Simulation summary

| compound | symmetry | method | result |
|---|---|---|---|
| trigonal UInMgCl6 | No. 163 | r²SCAN+U | site moments (U) 2.72 μB |
| orthorhombic Ag4BaGe2 | No. 65 | r2SCAN | formation energy -0.2 eV/atom |
| tetragonal RhVMg | No. 139 | r2SCAN | computed band gap 0.0 eV |
| tetragonal AuPd3 | No. 139 | r2SCAN | states at the Fermi level 1.16 per eV per atom |
| Cs2BaSrF6 | P21/c | r2SCAN | energy above hull 39 meV/atom; cohesive energy 4.68 eV/atom; density 4.36 g/cm³ |
| monoclinic Fe2O5P | No. 15 | HSE06 | computed least direct gap 0.97 eV |
| Nb3Se4 | P63/m | r2SCAN | states at the Fermi level per eV per atom of its element (Nb 4d) 0.81; states at the Fermi level per eV per atom of its element (Se 4p) 0.17 |
| tetragonal ZrCrCeO6 | No. 102 | r²SCAN+U | magnetic moment 0.2 μB/atom |